Calculated properties

* CHCN adsorbed on Si-terminated CoSi2(111): optB88-vdW//rev-vdW-DF2 (remark: the same calculation in rev-vdW-DF2 missed its lab check) formation energy relative to CH4(g), NH3(g) and H2(g) 3.50 eV
* polar o-phase (Pca21) ZrO2 containing uncompensated O vacancies at a site concentration of 1.56%, Zr32O63 cell, film with (001) orientation at 0% equibiaxial strain: r2SCAN+rVV10 calculated density 6.023 g cm⁻³, effective polar vibrational mode frequency 309 cm-1
* non-crystalline HfO2 with 6.7 surface OH groups per square nanometer, reaction O-[C6H11]* + HfCl4 → O-HfCl3* + [C6H11]Cl at a full inhibitor layer of 3-hexyne (bound by hexyne + H* → C6H11*; 2.5 per nm²), less one molecule per cell,, supercell area of 1.19 nm²: ωB97M-V//r2SCAN+rVV10 (remark: not checked against measurements; one patch of a glass that a learned potential made) ETS − E(separated reactants) 0.00 eV, ETS − EIS, with the adsorbed state as initial state (IS) 2.07 eV, reaction energy from the separated reactants to the adsorbed products -0.88 eV, ΔE_rxn (separated reactants → separated products) 0.07 eV
* ordered Sc0.125Al0.875N in Cm, Co_{Sc} defect, alloy with an ordered atomic arrangement: HSE06 Co–N nearest-neighbour bond length for charge +2 1.78 angstrom, off-centre displacement of the Co atom at charge +2 0.04 angstrom, Co–N nearest-neighbour bond length for charge +1 1.88 angstrom, off-centre displacement of the Co atom at charge +1 0.05 angstrom, Co–N nearest-neighbour bond length for charge 0 1.92 angstrom, off-centre displacement of the Co atom at charge 0 0.04 angstrom
* Ba-doped polar orthorhombic HfO2 (Pca2₁) with Ba on 3.12% of cation sites and charge-compensating vacancies on 1.56% of O sites, film orientation (111), biaxial strain 0%, one Hf31BaO63 SQS, switching path: uniform, via tetragonal: HSE06 on r2SCAN+rVV10 geometries (remark: the tetragonal structure is distorted) computed bandgap (at the transition state) 5.75 eV
* acac ligand loss from adsorbed Ru(acac)(CO)2 to give Ru(CO)2* and acac* on Ru(10-11), acac: acetylacetonate: harmonic transition-state theory on r2SCAN+rVV10//rev-vdW-DF2 (remark: the same calculation in rev-vdW-DF2 missed its lab check on barriers) 200 °C forward rate constant, log10(k/s⁻¹) -1.3, 300 °C forward rate constant, log10(k/s⁻¹) 1.0, 400 °C forward rate constant, log10(k/s⁻¹) 2.7, log10 of the reverse rate constant in s⁻¹ at 300 °C, per site at unit coverages -4.0
* ordered Hf0.5Zr0.5O2 in Pc, Al_{Zr}-V_{O} pair, polar orthorhombic phase, Hf and Zr in alternate (001) planes, charge +2, spin 1/2, on the O site with 2 Hf and 2 Zr at a mean 2.19 Å, about C1 symmetry, nucleus: O with 1 Al at 1.98 Å, 1 Zr at 2.04 Å and 1 Hf at 2.14 Å, 2.41 Å from the atom with the most spin: HSE06 principal component of A(¹⁷O) with the smallest absolute value -7.21 MHz, ¹⁷O principal hyperfine coupling constant (middle by magnitude) -7.72 MHz, ¹⁷O principal hyperfine coupling constant (largest in magnitude) -81.0 MHz, core spin-polarisation contribution to A_iso(¹⁷O) 20.7 MHz
* otherwise bare Ge(001)-(2×1), reaction H* + Cl* → HCl(g) (recombinative desorption) at neighbouring atoms of two dimers in one row (Ge-H and Sn-Cl), surface supercell of 2.56 nm²: transition-state theory on rev-vdW-DF2//r2SCAN+rVV10 (remark: r2SCAN+rVV10 missed its lab check on barriers; the products lie above the transition state; the saddle may be that of another motion) lg(k/s⁻¹) at 300 °C 4.1, lg(k/s⁻¹) at 400 °C 5.6, lg(k/s⁻¹) at 500 °C 6.7
* Ni2Al3 in P-3m1, Co on Ni's site: r2SCAN defect relaxation volume (180-site supercell) -0.5 Å3, shortest defect–Al distance 2.39 angstrom, net atomic charge of the Co defect atom from Bader analysis -3.29 e
* amorphous InGaZnO4 generated with a cooling rate of 3 K/ps, Zn atom (bonded to 4 O at 1.95 to 2.05 Å), quenched sample no. 7, free of defects: r2SCAN with semicore states (remark: such values missed their lab check; a learned potential made the glass; the sign means little, as η is near 1) ⁶⁷Zn C_Q -19.6 MHz
* amorphous Si3N4 with 4.3 NH2 and 4.3 NH per nm², reaction N-H* + MoO2Cl2 → N-MoO2Cl* + HCl at a full inhibitor layer of butylamine (bound by BuNH2 → C4H11N*; 1.7 per nm²), less one molecule per cell,, 1.16 nm² cell: r2SCAN+rVV10 (remark: not checked against measurements; from a constrained structure, not a true saddle; its edge-sharing tetrahedra may be unusually reactive; one patch of a glass that a learned potential made; the products lie above the transition state; the slab has a lower form) ETS − E(separated reactants) -1.10 eV
* (benzene)(1,3-cyclohexadiene)ruthenium adsorbed on bare TiN(100), associative (non-dissociative) adsorption at 0.86 nm⁻²: rev-vdW-DF2 (remark: partly dissociated, with a bond stretched by over 18%) shortest Ru(adsorbate)-N(surface) bond length 2.07 angstrom
* all-bcc Mo(110)/Ta(110)/Mo(110) junction with 7 atomic layers of Ta, bottom-to-top order, ≤3.1% strain, close-packed directions aligned: PBEsol (remark: the same calculation in r2SCAN missed its lab check; an idealized interface) work of adhesion between the Ta and the upper Mo 6.14 J/m2
* gas-phase DEA pathway from InH2(NH3) to H plus an InH(NH3)⁻ ion consisting of weakly bound subunits: ωB97M-V//ωB97X-D3(BJ) (remark: not checked against measurements) thermochemical threshold Eth(0 K) 1.62 eV
* clean RuAl(110) surface, surface Ru atom (bonded to 6 Al and 4 Ru, and to C and O of the adsorbate; 0.1 Å above the adsorbate-free surface's top heavy atom) beside intact adsorbed HCHO, 1.00 nm⁻² coverage: RPBE ΔSCF on r2SCAN+rVV10 geometries (remark: its lab check passed, but had no case like this) ΔBE(Ru 3d5/2) vs. the substrate peak 0.29 eV
* polar o-Hf0.5Zr0.5O2 with 6.25% of the cations replaced by Ce, (001)-oriented film at +2% biaxial strain, single Hf15Zr15Ce2O64 special quasirandom structure: PBEsol (remark: not checked against measurements) mean static dielectric constant at fixed strain 28.2, static dielectric constant perpendicular to the film plane at constant strain 28.6, one third of the trace of the optical dielectric tensor 5.50, static k value along the long a-axis at fixed strain 23.8, constant-strain static dielectric constant, b-axis component 32.4, clamped static relative permittivity along the polar axis c 28.6
* periclase (magnesium oxide), B_{Mg}-H_{i} pair, charge 0, C3v symmetry, local vibrational mode: the 3rd highest of 4: RPBE at r2SCAN's lattice (remark: its lab check passed, but had no case like this) vibrational frequency in the harmonic approximation 850 cm-1
* BSG dielectric containing four boron atoms per 15 silicon atoms (represented by Si30B8O72), reaction Si-O + HF → Si-F + H-O of one molecule with one Si-O bond, site selected as typical, Si–O distance 1.61 Å, first shell of 4 O for the attacked Si and 2 Si for the leaving O, Si–O–Si = 148°: rev-vdW-DF2 on r2SCAN+rVV10 geometries (remark: barely checked against measurements; the glass is a bond-switching model; probably about 0.2 eV too low, to judge by coupled cluster on molecules) transition-state energy relative to the gas-phase molecule and pristine glass 0.95 eV, ETS − E(lowest state of the molecule beside the bond) 1.34 eV
* Si3Ge (P-4m2) with B on 0.694% of the Si sites (2.5×10²⁰ cm⁻³), ordered alloy, periodic array of neutral dopants, site beside 4 Si, at the undoped r2SCAN lattice, site symmetry -42m, no spin-orbit coupling: LAK on r2SCAN geometries (remark: not checked against measurements; another form is close in energy, and other methods may prefer it) doped-to-undoped band velocity ratio at the Fermi surface, corrected for supercell band folding 0.99, spectral weight of the band crossing EF after unfolding 99 %, fraction of the band's weight on boron at the Fermi surface 0.9 %, fraction of the band on the replaced host atom prior to doping, at the Fermi surface 0.4 %
* tetragonal tin monophosphide: PBEsol (remark: not checked against measurements) EPC constant λ 0.358, λtr (∥ a) 0.394, transport electron-phonon coupling strength λtr for current along c 0.344, Allen-Dynes logarithmic average phonon frequency 16.9 meV
* interstitial O near the interfaces of the HfO2/SiO2 stack on Si(001), 6.5 Å into the Si from interface 1, the upper (001) face of Si against SiO2, bonded to 2 Si at charge 0, Fermi level at the VBM of Si, against O2 molecules: r2SCAN (remark: one site in one model; not converged with the cell's size; not checked against measurements) E_f (q = 0) -2.94 eV
* 4H-SiC in P63mc, P on Si's site next to a vacancy of C, 4H polytype, charge +2, spin 1/2, on the quasi-cubic site of C and the quasi-cubic site of Si, about C3v symmetry, nucleus: Si with 4 C at 1.88 to 1.89 Å, 4.43 Å from the atom with the most spin, mean of 3 alike: HSE06 (remark: the isotropic part lacks core polarization) smallest-magnitude principal value of the ²⁹Si hyperfine tensor -5.84 MHz, ²⁹Si hyperfine parameter A2 (principal values ordered by magnitude) -6.01 MHz, largest-magnitude principal component of A(²⁹Si) -6.86 MHz
* rock-salt AlN co-doped with 8.33 at.% Zn and 8.33 at.% Si (cation basis), zero stress, one Al40Zn4Si4N48 special quasirandom structure (SQS): r2SCAN (remark: the same calculation in r2SCAN+rVV10 missed its lab check) relative energy with respect to the wurtzite phase 423.1 meV per formula unit
* amorphous oxide of In and Ga in the atomic ratio 3:1, O atom (bonded to 4 In at 2.03 to 2.50 Å), quenched sample no. 3, free of defects: LAK on r2SCAN geometries (remark: such values missed their lab check; a learned potential made the glass) electric quadrupole coupling constant C_Q of the O-17 nucleus 3.14 MHz